Calculated properties

| formula | symmetry | system | theory | calculated energy gap [eV] |
|---|---|---|---|---|
| orthorhombic Ba4SeS2Te | Pmmm | - | DD-r2SCANH | 3.32 |
| Ti2PtLiIn2 | P-6m2 | - | rSCAN | 0.00 |
| monoclinic Mg2VN3 | C2/c | constrained to the Mg2TaN3 lattice | HISS+SOC | 1.87 |
| orthorhombic Al2PSb | Pmc21 | pressurized to 4 GPa | GLLB-SC | 1.63 |
| triclinic OsSi4P4 | P1 | - | HSE06 | 2.12 |
| tetragonal CaCu2SiS4 | I-42m | - | HSE06 | 3.10 |
| monoclinic Cs3KAu2AsP | Pm | biaxially strained by +2% in the (001) plane | DD-r2SCANH | 1.86 |
| tetragonal Sc3PTe2 | I4/mmm | constrained to the In3PTe2 lattice | TM | 0.00 |
| BaCF | C2/m | +2.4% biaxial strain in the (001) plane, other dimensions held | HSE06 | 4.63 |
| hexagonal ZrTaB4 | P6/mmm | SL with (m, n) = (1, 1) | r2SCAN+rVV10 | 0.00 |
| Zr2NbCo2 | Immm | +1.2% biaxial strain in the (001) plane | HSE06 | 0.00 |
| Na2LiRhH6 | P-3m1 | - | AM05 | 2.94 |